Simulation summary

We ran DFT (r2SCAN) on sulfur trapped by the niobium vacancy in NbAl<sub>3</sub> (niobium trialuminide) (I4/mmm) (S next to 8 Al) and found that its shortest sulfur-aluminum distance is 2.36 angstrom and its off-centre distance of sulfur from the closest ideal niobium site (vacated) is 1.01 angstrom.